First-principles data

r2SCAN+rVV10 run on β-Si3N4(0001) (6.0 NH2/nm², 6.0 NH/nm²), surface N atom (bonded to 2 H and Si, and to Ir of the adsorbate; 0.3 Å above the adsorbate-free surface's top heavy atom) beside the adsorbed product of the step N-H* + Ir(acac)3 → N-Ir(acac)2* + Hacac, θ = 0.67 nm⁻² (remark: the product may have lower forms) finished: bond distance R(N–H) = 1.02 angstrom, bond distance R(N–Si) = 1.81 angstrom, length of the N-Ir bond to the adsorbed species = 2.19 angstrom